SnGe3Si10 (R3m), In substituting for Si (site 7 of 10), 1 in 30
functional: r²SCAN
electronic density of states near the Fermi level (within about 0.4 eV): 0.102 states/eV per atom

Ca₂Zr₃O₈ (1 0 0) surface (C2/m, #12), t_film = 15.7 Å
functional: r²SCAN
⟨d_NN⟩: 2.110 Å
slab thickness between the outermost nuclei: 14.35 Å
shortest interatomic contact: 2.047 Å

ScPdNiGa (F4̄3m, #216), Hf incorporated on the Sc sublattice, substituted fraction x = 1/8
functional: GGA-PBEsol
electronic density of states near the Fermi level (within about 0.4 eV): 0.586 states/eV per atom

TaWS₃Se (Cm, #8)
functional: rMS-RPBEl
theoretical bandgap: 0.00 eV

FeZnO3 (R-3), Hg substituting for Zn, 1 in 8
functional: r²SCAN
remark: doubtful: the cells may differ in a second way, such as a distortion that only some of them made, so their differences needn't come from the stated change
average distance from the dopant site to its 3 nearest neighbors: 2.179 Å

Nb₂RuAl₃ (101̄0) surface (P6₃/mmc, #194), t_film = 13.4 Å
functional: r²SCAN
⟨d_NN⟩: 2.622 Å
slab thickness between the outermost nuclei: 12.20 Å
shortest interatomic contact: 2.486 Å

ScTaFe₄ (F4̄3m, #216), Hf incorporated on the Ta sublattice, substituted fraction x = 1/4
functional: HSE
electronic density of states near the Fermi level (within about 0.4 eV): 0.301 states/eV per atom
electron spin polarization in an energy window around E_F: 42.42 %
maximum site-projected spin moment: 2.912 μB

Pd₄Cu₃Al₂ (P3̄m1, #164)
functional: EAM (force field)
elastic constant C11: 157.7 GPa
elastic constant C12: 92.99 GPa
elastic constant C13: 69.44 GPa
elastic constant C33: 187.6 GPa
elastic constant C44: 7.88 GPa

Cu2InAlO4 (Imm2), Mg substituting for Al, 1 in 4
functional: r2SCAN+rVV10
net spin magnetization integrated over the cell: 1 μB
maximum site-projected spin moment: 0.138 μB

Ta₂CrS₅Se (Cm, #8)
functional: r2SCAN+D3(BJ)
atomic volume: 19.4 Å3/atom

Ag₅PdAl₉ (R3, #146)
functional: PET-MAD-S 1.6 (machine-learned potential)
bulk modulus B_0: 94 GPa

HBiSe2O6 (Cmc21)
functional: HSE06+D3(BJ)
theoretical bandgap: 4.87 eV

Rh5AgIn4 (P4/mmm)
functional: GGA-PBEsol
atomic volume: 16.0 Å3/atom

NbPd₉Ag₂ (P4/mmm, #123), Au incorporated on the Pd sublattice (site 1 of 4), substituted fraction x = 1/18
functional: SCAN+rVV10
electronic density of states near the Fermi level (within about 0.4 eV): 0.769 states/eV per atom

SnNb2O6 (C2/c), (001) surface, 11.1 Å film
functional: r2SCAN+D3(BJ)
remark: doubtful: it includes the strain energy of another functional's geometry
γ_surf: 0.97 J m-2

Cu₂SnCl₆ (R3̄, #148)
functional: PET-OMat-S+D3(BJ) (machine-learned potential)
frequency of the lowest Γ-point optical mode (negative values denote imaginary frequencies): 60.02 cm⁻¹

ordered Sn₀.₇₅Ge₀.₂₅O₂ (Pmmm, #47), neutral Sn-site vacancy (site 1 of 3), vs. pure elements, 24 atoms/cell
functional: r²SCAN
defect formation energy: 12.94 eV

NbW₂Mo (1 1 0) surface (F4̄3m, #216), t_film = 6.7 Å
functional: HSE12
theoretical bandgap: 0.00 eV

Ag₂Al₆As₃PTe₄ (Fmm2, #42)
functional: HSE
electron band mass: 0.38 m₀

LaIrPdAs₂ (P4/nmm, #129), Pb incorporated on the As sublattice (5-fold site), substituted fraction x = 1/16
functional: HSE
remark: doubtful: the differences between the cells may be largely numerical noise or rounding
electronic density of states near the Fermi level (within about 0.4 eV): 0.332 states/eV per atom

IrPd₅ (112̄0) surface (P6̄m2, #187), t_film = 5.5 Å
functional: GGA-PBEsol
γ_surf: 2.13 J m-2

Zr₂TiSn (P4/mmm, #123), neutral Ti-site vacancy, vs. pure elements, 32 atoms/cell
functional: PET-OMAD-S (machine-learned potential)
defect formation energy: 1.28 eV

AgH₃NBr (0 1 0) surface (P2₁/m, #11), t_film = 8.9 Å
functional: HISS
remark: doubtful: it includes the strain energy of another functional's geometry
γ_surf: 0.07 J m-2

Pt2Si (I4/mmm), Bi substituting for Pt, 1 in 32
functional: vdW-DF2
electronic density of states near the Fermi level (within about 0.4 eV): 0.332 states/eV per atom